CrRh₂(001) surface (space group Cmcm, no. 63), 10.5 Å slab
functional: MACE-MPA-0 (machine-learned potential)
surface energy: 2.0 J/m2

Zr2Sn (space group Pnma), (001) surface, 18.2 Å film
functional: r²SCAN+SOC
work function: 3.2 eV

Sr₂PtSn₆(0001) surface (space group P3̄m1, no. 164), 12.0 Å slab
functional: r²SCAN+SOC
remark: doubtful
density of states within about 0.2 eV of the Fermi level: 0.547 states/eV per atom

Co₃Pt₂Ni₄(110) surface (space group C2/m, no. 12), 9.7 Å slab
functional: HISS
remark: doubtful: the cells may be in different spin or electronic states, so their differences needn't come from the stated change
net moment: 1.2 μB/atom

Hf₆AuAs₂(101̄0) surface (space group P6̄2m, no. 189), 12.8 Å slab
functional: SOGGA
remark: doubtful: it includes the strain energy of another functional's geometry
surface energy: 2.0 J/m2

RhBiS2 (space group R-3m), Mn substituting for Rh, 25% Mn
functional: PBEsol+SOC
density of states within about 0.4 eV of the Fermi level: 0.339 states/eV per atom
largest spin moment on one atom: 3.345 μB
largest orbital moment on one atom, in size: 0.004 μB

MgLa₂Y (space group P4mm, no. 99)
functional: r2SCAN
volume: 33 Å³/atom

orthorhombic SiAs₂ (space group Pbam, no. 55), ultrathin sheet, 2 ML
functional: LDA
electron affinity: 4.0 eV

Fe₂Co₃Ni₂(112̄0) surface (space group R3m, no. 160), 6.2 Å slab
functional: PBEsol
density of states within about 0.2 eV of the Fermi level: 1.138 states/eV per atom
spin polarisation near the Fermi level: -74.56 %
largest spin moment on one atom: 2.973 μB

LaAg₂Al₂ (space group I4/mmm, no. 139)
functional: MACE-MPA-0 (machine-learned potential)
lowest optical phonon at the zone centre (negative if imaginary): 64.91 cm⁻¹

BaTiS4 (space group C2/c), (110) surface, 12.7 Å film
functional: PBEsol
surface energy: 0.3 J/m2

ScHf₂Ga₉ (space group P4/mmm, no. 123), Va_Sc⁰ center, periodic cell with 48 atoms
functional: PBEsol
density of states within about 0.4 eV of the Fermi level: 0.345 states/eV per atom

HfPtS₄ (space group C2/m, no. 12), ultrathin sheet, 1-layer
functional: MS-B86bl
electron affinity: 4.5 eV

ZrRh₂Cu (space group P4/mmm, no. 123), Cᵢ⁰ center, periodic cell with 32 atoms
functional: HSE06
density of states within about 0.4 eV of the Fermi level: 0.202 states/eV per atom

ordered K₁.₅Na₀.₅CuAs (space group Pm, no. 6), Pb_Na center, 1/4 substitution
functional: HSE06
calculated gap between filled and empty levels: 0.000 eV

ordered InTe₀.₅Se₀.₅ (space group P3̄m1, no. 164)
functional: r²SCAN+D3(BJ)
lattice constant a: 4.174 Å
lattice constant c: 17.37 Å

MoFeRhNi(100) surface (space group I4̄m2, no. 119), 3.6 Å slab
functional: PBEsol
remark: doubtful
spin polarisation near the Fermi level: -7.37 %

ZrSn₂S₆ (space group P3̄1m, no. 162), ultrathin sheet, 2 ML
functional: HISS+SOC
remark: doubtful
hole mass (harmonic mean over directions): 0.572 m_e

TiIrZnGa (space group F4̄3m, no. 216)
functional: WC
hole mass (harmonic mean over directions): 0.483 m_e

HfRh₆Si₄ (space group P6̄m2, no. 187), Ir_Rh center (5-fold site), 1/18 substitution
functional: HSE06
substitution energy: 0.3 eV

ordered HfS₀.₇₅SeTe₀.₂₅ (space group Pm, no. 6), Va_S⁰ center (site 2 of 3), 24-atom host supercell, chemical potentials taken from the elemental phases
functional: PBEsol
remark: doubtful: it includes the strain energy of another functional's geometry
defect formation energy: 4.2 eV

PdF₄(100) surface (space group Fdd2, no. 43), 11.5 Å slab
functional: HISS
calculated band gap: 2.5 eV

RuCo₂Ni₂Al₅(112̄0) surface (space group Cm, no. 8), 8.1 Å slab
functional: HISS
work function: 4.9 eV

KLi₂LaI₆ (space group R3, no. 146)
functional: MACE-MPA-0 (machine-learned potential)
elastic constant C44: 3.88 GPa
highest zone-centre vibration of the computed cell: 184.7 cm⁻¹
Poisson's ratio (Hill average): 0.350
longitudinal speed of sound in a polycrystal: 2.158 km/s
transverse speed of sound in a polycrystal: 1.037 km/s
elastic Debye temperature: 101.5 K